Simulation summary

* hydroxylated α-cristobalite SiO2(101) with 4.9 single silanols per nm², reaction O-AlMe(OiPr)* → O-AlHMe* + Me2C=O (β-hydride elimination; following O-H* + AlMe2(OiPr) → O-AlMe(OiPr)* + CH4; the grafted Al is bonded to one O and one OH of the surface), 1.63 nm² surface cell: RPBE//r2SCAN+rVV10 (remark: not checked against measurements; a higher saddle may lie on the way) activation energy 2.11 eV, E_a,rev (from adsorbed products) 0.57 eV, E_a,overall incl. desorption (largest energy increase from any state to a later one) 2.11 eV
* H-terminated Si(001)-(2×1) under +1.5% in-plane strain, reaction BH3(g) + H* → BH2* + H2(g) (exchange with a surface group; the two bonds swap partners) at a surface Si atom, 2.44 nm² surface cell: rev-vdW-DF2//r2SCAN+rVV10 (remark: not checked against measurements; a higher saddle may lie on the way; no saddle was found) activation energy from the adsorbed state 0.68 eV, E_a,overall incl. desorption (largest energy increase from any state to a later one) 0.68 eV